First-principles data

According to MACE-MPA-0 (machine-learned potential), Y4Ag3AuTe2 (#44) has an E_f of -0.75 eV per atom.
At the PBEsol+DMFT level, TiAg5 (#123) (lattice fixed to that of HfAg5) shows a largest local d moment surviving at long times in the paramagnet of 0.701 μ_B, a maximum instantaneous local moment of a d shell of 1.804 μ_B and a mass enhancement m*/m of 1.453.
At the r2SCAN level, Ba2Cu3 (R-3m) (remark: doubtful) shows a phonon resistivity ρph perpendicular to c at room temperature of 36.36 μΩ-cm.
According to PET-OMat-S (machine-learned potential), TiSnO4 (I-4m2) has a max. Γ phonon freq. (computed cell) of 761.6 cm⁻¹ and a mixing energy relative to TiO2 and SnO2 in the I41/amd structure of 43.51 meV atom⁻¹.
According to HSE06, Pb3Zn3TeSe5 (Cm) (remark: doubtful: it includes the strain energy of another functional's geometry) has a mixing energy relative to PbZnSe2 and PbZnTe2 in the R3m structure of -4.663 meV atom⁻¹.
According to r2SCAN+rVV10, ZrMoTe4 (#59) has a computed E_gap of 0.00 eV.
According to PBEsol, La2Br4ICl (Amm2) (+1.2% shear strain between [010] and [100]) (remark: without LO-TO splitting) has a top zone-centre optical mode of 216 cm⁻¹.
According to HSE06, InScO3 (#155) (lattice fixed to that of InGaO3) has a computed E_gap of 4.98 eV.
At the r2SCAN level, TeAsI (P63mc) shows an orientationally averaged effective hole mass (harmonic average) of 0.663 mₑ.
At the PBEsol level, YScSn2 (Amm2) shows a lowest zone-centre optic mode frequency (negative when imaginary) of 71.58 cm⁻¹.
According to PBEsol, InTaF6 (#166) has an orientationally averaged effective hole mass (harmonic average) of 1.295 mₑ, a VRH shear modulus G of 4.94 GPa, a Young's modulus (Voigt–Reuss–Hill average) of 13.49 GPa, a C11 of 29.12 GPa and a C12 of 19.65 GPa.
At the HSE06 level, Zr4SiGe3Te2Se2 (#42) shows a V/N of 20.6 Å3/atom.